formula & symmetry & case & theory & remark & result \\
\hline
Sr3Ir5Te13 & C2/m & - & GGA-PBEsol & - & net magnetic moment μ 0.00 μB/atom \\
Zr$_{4}$ON & I4$_{1}$md & (100) surface plane & r²SCAN & - & surface energy per unit area 2.12 J/m2 \\
Ag$_{2}$Cd$_{3}$Al & P6$_{3}$/mmc & - & r2SCAN+rVV10 & - & formation energy per atom -0.01 eV/atom \\
Cs$_{3}$Lu$_{2}$Cl$_{9}$ & R$\bar{3}$c & - & r²SCAN & - & formation energy per atom -2.53 eV/atom \\
La$_{4}$Ga$_{6}$O$_{15}$ & Ima2 & - & HSE & - & calculated smallest direct gap 4.78 eV \\
ScRhTe & F-43m & - & r²SCAN & - & net magnetic moment μ 0.00 μB/atom \\
ZrNi$_{2}$Zn$_{3}$ & Imm2 & - & r²SCAN & - & density 8.15 g/cm³; decomposition energy ΔE$_{d}$ (compound minus competing phases) 21 meV atom⁻¹; cohesive energy of the solid 3.57 eV/atom; Fermi-level density of states 0.24 per eV per atom \\
TlAgF$_{2}$ & R$\bar{3}$m & - & r²SCAN & - & formation energy per atom -1.49 eV/atom \\
TlTa$_{7}$O$_{19}$ & P$\bar{6}$c2 & - & r²SCAN & - & mean atomic volume 12.4 Å^3/atom \\
ZnNiSi2O6 & C2/c & - & r2SCAN+U & - & formation energy per atom -2.46 eV/atom \\
B$_{7}$AsO$_{12}$ & P$\bar{1}$ & - & r²SCAN & - & density 2.31 g/cm³; decomposition energy ΔE$_{d}$ (compound minus competing phases) 27 meV atom⁻¹; cohesive energy of the solid 6.37 eV/atom \\
GdCuHg$_{7}$Zn$_{7}$Se$_{8}$S$_{8}$ & Cm & - & HSE & - & calculated band gap 0.91 eV \\
Cs2AgAsTe4 & Fddd & (001) surface & r2SCAN+rVV10 & - & surface energy per unit area 0.20 J/m2 \\
HgAsO3I & R-3 & - & HSE & - & calculated smallest direct gap 1.66 eV; calculated band gap with SOC 1.31 eV \\
BiTa$_{3}$O$_{9}$ & P2$_{1}$/m & - & r²SCAN & - & B$_{0}$ 121 GPa \\
ScPtGa$_{2}$ & Cmcm & - & r²SCAN & - & net magnetic moment μ 0.00 μB/atom \\
YCu2O4 & C2/c & - & r2SCAN+U & - & mean atomic volume 10.9 Å^3/atom \\
Mg$_{5}$Te$_{4}$Se & R3m & - & DD-r2SCANH with spin-orbit coupling & - & excess of the smallest direct bandgap over the fundamental bandgap at the DD-r2SCANH level 1.07 eV \\
Li$_{2}$Mo$_{3}$S$_{4}$ & P$\bar{1}$ & - & r²SCAN & - & B$_{0}$ 60 GPa \\
Co$_{12}$Zn$_{3}$InN$_{3}$ & P4mm & - & r²SCAN & the magnetic order is undecided & maximum local magnetic moment 1.93 μB; saturation magnetisation μ_0M_s 0.00 T; modulus of the electron spin polarization P(E$_{F}$) 0.00 %; lowest energy among non-FM spin configurations, referenced to FM -9 meV per magnetic atom \\
Hf$_{5}$CN$_{4}$ & R$\bar{3}$m & - & r²SCAN & - & elongation ratio of the Wulff shape 1; flatness of the Wulff polyhedron 1.02; average surface energy γ$_{avg}$ of the Wulff particle 1.74 J/m2; energy of formation of a 5 nm nanocrystal -1.563 eV/atom; Wadell sphericity of the Wulff polyhedron 0.82 \\
CsKSr$_{2}$Mg$_{8}$Al$_{6}$Si$_{2}$N$_{16}$ & P2/m & - & r²SCAN & - & net magnetic moment μ 0.00 μB/atom \\
Ca$_{3}$Al$_{2}$F$_{12}$ & Ia$\bar{3}$d & - & HSE & - & calculated smallest direct gap 10.09 eV \\
In$_{2}$W$_{2}$O$_{7}$ & Pbam & - & r²SCAN & - & formation energy per atom -1.91 eV/atom \\